Simulation summary

r2SCAN run on ordered Mg0.5Zn0.5O [No. 33] finished: pressure derivative of the band gap = 25.6 meV/GPa, calculated slope of E_g versus the natural logarithm of volume = -3.49 eV, calculated V(∂E_g^dir/∂V) = -3.49 eV, bulk modulus (K) = 136 GPa
r2SCAN run on Cu2MgSiTeSe3 [No. 8] finished: pressure derivative of the band gap = 64.9 meV/GPa, calculated slope of E_g versus the natural logarithm of volume = -4.01 eV, calculated V(∂E_g^dir/∂V) = -4.01 eV, bulk modulus (K) = 61.8 GPa
r2SCAN+rVV10 run on Sc2Te3 [No. 12] finished: pressure derivative of the band gap = -91.8 meV/GPa, calculated slope of E_g versus the natural logarithm of volume = 3.91 eV, calculated V(∂E_g^dir/∂V) = 1.80 eV, bulk modulus (K) = 42.5 GPa
r2SCAN+U run on CrO [No. 66] finished: pressure derivative of the band gap = -20.0 meV/GPa, calculated slope of E_g versus the natural logarithm of volume = 2.80 eV, calculated V(∂E_g^dir/∂V) = 2.80 eV, volume dependence of the magnetic moment, ∂ln m/∂ln V = 0.31, bulk modulus (K) = 140 GPa
r2SCAN+rVV10 run on TlZrPS5 [P-1] finished: pressure derivative of the band gap = -101 meV/GPa, calculated slope of E_g versus the natural logarithm of volume = 1.73 eV, calculated V(∂E_g^dir/∂V) = 1.93 eV, bulk modulus (K) = 17.2 GPa
r2SCAN+rVV10 run on SnGe2Se3 [No. 156] finished: pressure derivative of the band gap = -14.0 meV/GPa, calculated slope of E_g versus the natural logarithm of volume = 0.46 eV, calculated V(∂E_g^dir/∂V) = 1.46 eV, bulk modulus (K) = 33.0 GPa
r2SCAN+U run on LaMo2O6 [P21] finished: pressure derivative of the band gap = -9.5 meV/GPa, calculated slope of E_g versus the natural logarithm of volume = 1.18 eV, calculated V(∂E_g^dir/∂V) = 0.89 eV, volume dependence of the magnetic moment, ∂ln m/∂ln V = 0.22, bulk modulus (K) = 124 GPa
r2SCAN+rVV10 run on Ba2(ClO2)4·7H2O [C2/c] finished: pressure derivative of the band gap = -56.4 meV/GPa, calculated slope of E_g versus the natural logarithm of volume = 1.77 eV, calculated V(∂E_g^dir/∂V) = 1.77 eV, bulk modulus (K) = 31.5 GPa
r2SCAN+rVV10 run on C9H9Br3N2O3 [No. 2] finished: pressure derivative of the band gap = -76.5 meV/GPa, calculated slope of E_g versus the natural logarithm of volume = 0.92 eV, calculated V(∂E_g^dir/∂V) = 0.68 eV, bulk modulus (K) = 12.0 GPa
r2SCAN+rVV10 run on C16H24Br2O8 [No. 2] finished: pressure derivative of the band gap = -134 meV/GPa, calculated slope of E_g versus the natural logarithm of volume = 1.84 eV, calculated V(∂E_g^dir/∂V) = 1.81 eV, bulk modulus (K) = 13.8 GPa
r2SCAN+U run on Zn3Ni2Mn4O12 [C2/c] finished: pressure derivative of the band gap = 2.3 meV/GPa, calculated slope of E_g versus the natural logarithm of volume = -0.42 eV, calculated V(∂E_g^dir/∂V) = -0.87 eV, volume dependence of the magnetic moment, ∂ln m/∂ln V = 0.35, bulk modulus (K) = 183 GPa
r2SCAN+U run on β-Co2As2O7 finished: pressure derivative of the band gap = 9.3 meV/GPa, calculated slope of E_g versus the natural logarithm of volume = -1.12 eV, calculated V(∂E_g^dir/∂V) = -1.49 eV, volume dependence of the magnetic moment, ∂ln m/∂ln V = 0.06, bulk modulus (K) = 121 GPa
r2SCAN run on La6PtO12 [No. 148] finished: pressure derivative of the band gap = -9.2 meV/GPa, calculated slope of E_g versus the natural logarithm of volume = 1.14 eV, calculated V(∂E_g^dir/∂V) = 1.00 eV, volume dependence of the magnetic moment, ∂ln m/∂ln V = 0.03, bulk modulus (K) = 125 GPa
r2SCAN run on Y2As4O9 [No. 2] finished: pressure derivative of the band gap = -17.7 meV/GPa, calculated slope of E_g versus the natural logarithm of volume = 0.62 eV, calculated V(∂E_g^dir/∂V) = 2.72 eV, bulk modulus (K) = 35.0 GPa
r2SCAN run on inverse spinel MgIn2O4 [No. 74] finished: pressure derivative of the band gap = 31.0 meV/GPa, calculated slope of E_g versus the natural logarithm of volume = -4.84 eV, calculated V(∂E_g^dir/∂V) = -4.84 eV, bulk modulus (K) = 156 GPa
r2SCAN run on Zr2CoIrSb2 [No. 6] finished: pressure derivative of the band gap = 3.0 meV/GPa, calculated slope of E_g versus the natural logarithm of volume = -0.46 eV, calculated V(∂E_g^dir/∂V) = -0.57 eV, bulk modulus (K) = 153 GPa
r2SCAN run on Y2MgPtO6 [No. 146] finished: pressure derivative of the band gap = 36.2 meV/GPa, calculated slope of E_g versus the natural logarithm of volume = -4.00 eV, calculated V(∂E_g^dir/∂V) = -4.00 eV, bulk modulus (K) = 111 GPa
r2SCAN run on Lu4(Te4O10)(SO4)4 [No. 2] finished: pressure derivative of the band gap = -94.8 meV/GPa, calculated slope of E_g versus the natural logarithm of volume = 2.59 eV, calculated V(∂E_g^dir/∂V) = 2.51 eV, bulk modulus (K) = 27.3 GPa
r2SCAN+rVV10 run on SrSnS2 [No. 14] finished: pressure derivative of the band gap = -3.4 meV/GPa, calculated slope of E_g versus the natural logarithm of volume = 0.12 eV, calculated V(∂E_g^dir/∂V) = -0.18 eV, bulk modulus (K) = 36.8 GPa
r2SCAN run on Rb5Li6B11O22 [C2] finished: pressure derivative of the band gap = 109 meV/GPa, calculated slope of E_g versus the natural logarithm of volume = -5.07 eV, calculated V(∂E_g^dir/∂V) = -4.36 eV, bulk modulus (K) = 46.5 GPa
r2SCAN+rVV10 run on MgZn2Te3 [Cc] finished: pressure derivative of the band gap = 101 meV/GPa, calculated slope of E_g versus the natural logarithm of volume = -4.75 eV, calculated V(∂E_g^dir/∂V) = -4.75 eV, bulk modulus (K) = 47.1 GPa
r2SCAN run on Rb2NaBiF6 [Fm-3m] finished: pressure derivative of the band gap = 27.3 meV/GPa, calculated slope of E_g versus the natural logarithm of volume = -1.06 eV, calculated V(∂E_g^dir/∂V) = -1.13 eV, bulk modulus (K) = 39.0 GPa
r2SCAN+U run on MnFeSiO4 [Pnma] finished: pressure derivative of the band gap = 2.9 meV/GPa, calculated slope of E_g versus the natural logarithm of volume = -0.39 eV, calculated V(∂E_g^dir/∂V) = -0.37 eV, volume dependence of the magnetic moment, ∂ln m/∂ln V = 0.06, bulk modulus (K) = 133 GPa
r2SCAN run on SrIn2(P2O7)2 [C2/c] finished: pressure derivative of the band gap = 55.1 meV/GPa, calculated slope of E_g versus the natural logarithm of volume = -4.55 eV, calculated V(∂E_g^dir/∂V) = -5.65 eV, bulk modulus (K) = 82.6 GPa